hexagonal Na3Bi (10-10) surface [P63/mmc], film thickness 4.7 Å by LDA (remark: doubtful: it includes the strain energy of another functional's geometry) => surface formation energy 0.47 J/m²
Bi1 Pb1 (010) surface [P21/m], film thickness 17.9 Å by PET-OMAD-S (machine-learned potential) (remark: doubtful) => surface formation energy 0.38 J/m²
Al2 Ga1 (001) surface [C2/c], film thickness 4.6 Å by MACE-MPA-0 (machine-learned potential) => surface formation energy 0.60 J/m²
zinc-blende CdTe (110) surface, film thickness 4.7 Å by RPBE+D3 (remark: doubtful: it includes the strain energy of another functional's geometry) => surface formation energy 0.32 J/m²
Os (0001) surface [P63/mmc], film thickness 13.0 Å by PET-OMat-S (machine-learned potential) => surface formation energy 2.73 J/m²
D03 TaW3 (110) surface, film thickness 4.5 Å by SevenNet-l3i5 (machine-learned potential) => surface formation energy 2.96 J/m²
Al1 Ga1 In1 N3 (11-20) surface [P3m1], film thickness 4.9 Å by GGA-PBEsol => surface formation energy 1.76 J/m²
sinoite (Si2N2O), (010) surface, film thickness 8.2 Å by LDA => surface formation energy 2.36 J/m²
PtCoOSe [R3m], (11-20) surface, 7.9 Å film by PET-OMAD-S (machine-learned potential) => surface formation energy 0.71 J/m²
C1 Si5 (11-20) surface [P3m1], film thickness 7.2 Å by r²SCAN (remark: doubtful: it includes the strain energy of another functional's geometry) => surface formation energy 1.11 J/m²
NiAu [C2/m], (001) surface, 17.1 Å film by CHGNet 0.3.0 (machine-learned potential) => surface formation energy 0.82 J/m²
C1 In2 S1 (11-20) surface [R3m], film thickness 7.6 Å by GGA-PBEsol => surface formation energy 0.87 J/m²
Co3 Cu1 (100) surface [I4/mmm], film thickness 3.5 Å by MEAM (force field) => surface formation energy 1.77 J/m²
CrWB2 [Amm2], (010) surface, 9.1 Å film by LDA (remark: doubtful) => surface formation energy 4.39 J/m²
B33 ZrNi [Cmcm], (001) surface, 4.0 Å film by GGA-PBE => surface formation energy 1.78 J/m²
Al1 Ga1 P2 (010) surface [Pmc21], film thickness 20.2 Å by PET-OMat-S (machine-learned potential) => surface formation energy 0.63 J/m²